* ordered Ga0.5Al0.5P(01-18) in R3m, outermost layer GaAlP2, subsurface GaAlP2, from the bulk band edges: HSE06 hybrid DFT CBM depth below vacuum 3.68 eV
* Mg4TeSe2S(114) in P-4m2, outermost layer Mg2Se, subsurface TeS, from the bulk band edges: HSE06 hybrid DFT CBM depth below vacuum 3.21 eV
* GaInS3(010) in Cmc2_1, outermost layer S, subsurface S and Ga, from the bulk band edges: r2SCAN+rVV10 CBM depth below vacuum 4.72 eV
* Ga2MgTeSe3(001) in P1, outermost layer a half layer of Ga, subsurface Te, from the bulk band edges: HSE06 hybrid DFT CBM depth below vacuum 3.30 eV
* VBiSbO6(110) in C2/c, outermost layer Bi2O4, subsurface VSb, from the bulk band edges: r2SCAN+U CBM depth below vacuum 4.04 eV
* fergusonite LuNbO4 in C2/c, (110) surface, ending in LuO over O, from the bulk band edges: r2SCAN meta-GGA CBM depth below vacuum 1.82 eV
* MnBi2Cs2S5(101) in Pnma, outermost layer S, subsurface Mn, from the bulk band edges: r2SCAN+rVV10 CBM depth below vacuum 2.89 eV
* Mo2CaSrO8(101) in I-4m2, outermost layer O, subsurface MoO and 2 O, from the bulk band edges: HSE06 hybrid DFT CBM depth below vacuum 4.80 eV
* ordered Hg0.5Cd0.5S(110) in Pna2_1, outermost layer CdS, subsurface CdS, from the bulk band edges: HSE06 hybrid DFT CBM depth below vacuum 4.94 eV
* MnSr2O4(110) in I4/mmm, outermost layer a half layer of O, subsurface Sr2MnO2, from the bulk band edges: r2SCAN+U CBM depth below vacuum 4.62 eV
* FeZnF4(110) in Cmmm, outermost layer F, subsurface Zn, from the bulk band edges: r2SCAN+U CBM depth below vacuum 4.03 eV
* SrCuSeF in P4/nmm, (100) surface, ending in SrCuSeF over SrCuSeF, from the bulk band edges: HSE06 hybrid DFT CBM depth below vacuum 1.62 eV